Crystal & Symmetry & System & Theory & Remark & Result \\
\hline
HgZnS2 & Pmn21 & (100) surface, 9.8 Å film & GGA-PBEsol & - & calculated smallest direct gap 1.248 eV \\
rhombohedral InAl5As6 (indium aluminum arsenide) & R3 & neutral vacant As site (site 1 of 4), 24-atom supercell & r2SCAN meta-GGA & - & largest spin moment on one atom 0.084 μB \\
trigonal Ti-Ni-Bi compound Ti6NiBi2 & P31m & - & MGGAC & - & density of states within about 0.4 eV of the Fermi level 0.877 states/eV per atom \\
rhombohedral ScCr2AlS6 (scandium chromium aluminum sulfide) & R3 & - & HSE06 hybrid DFT & - & calculated widest gap near the Fermi level 1.543 eV; calculated gap between filled and empty levels 1.543 eV; largest spin moment on one atom 3.054 μB \\
hexagonal Pd-Ni compound PdNi5 & P-62m & - & HSE06 hybrid DFT & doubtful: it includes the strain energy of another functional's geometry & formation energy -0.07 eV per atom \\
Hf7C2N5 & I4/mmm & - & HSE06 hybrid DFT & - & formation energy -1.61 eV per atom \\
rhombohedral Ta-W compound Ta4W3 & R-3m & substitutional Zr on the Ta site (next to 4 Ta and 4 W), 1 out of 16 & r2SCAN meta-GGA & - & lattice constant a 4.583 Å; lattice constant c 19.68 Å; mean distance from the doped site to its 8 nearest neighbours 2.846 Å; change in volume per atom 0.755 % \\
MAX-phase GaTa2C & - & substitutional Ni on the Ga site, 1 out of 8 & r2SCAN meta-GGA & - & lattice constant a 3.108 Å; lattice constant c 13.49 Å; mean distance from the doped site to its 12 nearest neighbours 2.942 Å; change in volume per atom -0.447 % \\
rhombohedral Sc-Pd-Ag compound Sc4Pd2Ag & R-3m & (0001) face, film thickness 14.8 Å & GGA-PBEsol & - & work function 2.77 eV \\
orthorhombic Ir-Co compound Ir3Co & Imm2 & (100) face, film thickness 5.4 Å & MACE-MPA-0 (machine-learned potential) & - & surface energy 2.76 J/m² \\
monoclinic ZnAg2SiO4 & Pc & substitutional Ga on the Zn site, 1 out of 4 & r2SCAN meta-GGA & - & lattice constant a 5.446 Å; lattice constant b 5.465 Å; lattice constant c 8.826 Å; mean distance from the doped site to its 4 nearest neighbours 1.842 Å; change in volume per atom 0.594 % \\
monoclinic Pd-Sn compound PdSn4 & C2/m & substitutional Pb on the Sn site (site 3 of 3), 1 out of 24 & vdW-DF3-opt2 & doubtful: it includes the strain energy of another functional's geometry & substitution energy 0.19 eV \\